Computed values

a collision-limit estimate on ωB97M(2)//PBE0-D3(BJ) gives the gas-phase reaction GaMe2(tBu) → GaMe2 + tBu (remark: not checked against measurements) a log10 of an upper bound on the high-pressure rate constant in s⁻¹ (200 °C) of -11.3, a log10 of an upper bound on the high-pressure rate constant in s⁻¹ (300 °C) of -6.0 and a log10 of an upper bound on the high-pressure rate constant in s⁻¹ (400 °C) of -2.3.
a collision-limit estimate on r2SCAN-D4//PBE0-D3(BJ) predicts that the gas-phase reaction TaCl(OH)4 → Ta(OH)4 + Cl (remark: not checked against measurements) has a log10 of an upper bound on the high-pressure rate constant in s⁻¹ (200 °C) of -31.2, a log10 of an upper bound on the high-pressure rate constant in s⁻¹ (300 °C) of -22.6 and a log10 of an upper bound on the high-pressure rate constant in s⁻¹ (400 °C) of -16.6.